compound & space group & theory & excess enthalpy over a mechanical mixture of F4̄3m CdS and F4̄3m CdSe [meV atom⁻¹] \\
\hline
ordered CdSe₀.₂₅S₀.₇₅ & P4̄3m & DFT (PBE) & 4.719 \\